Compound; Symmetry; Case; Method; Result
monoclinic Cd3PbS4; No. 8; substitutional Se on the S site (next to 3 Cd), 1 in every 16 substituted; r2SCAN meta-GGA; "lattice constant a 14.90 Å; lattice constant b 4.283 Å; lattice constant c 6.907 Å; mean distance from the doped site to its 3 nearest neighbours 2.607 Å; change in volume per atom 0.716 %"
monoclinic Cu2GeTe3; No. 8; substitutional Pb on the Ge site, 1 in every 5 substituted; r2SCAN meta-GGA; "lattice constant a 7.361 Å; lattice constant b 12.76 Å; lattice constant c 4.313 Å; mean distance from the doped site to its 4 nearest neighbours 2.924 Å; change in volume per atom 2.103 %"